non-crystalline Zr0.63Ti0.37
functional: r²SCAN
remark: a learned potential made the glass; some cells are partly ordered
resistivity ρ at 300 K (Kubo-Greenwood): 159 μΩ-cm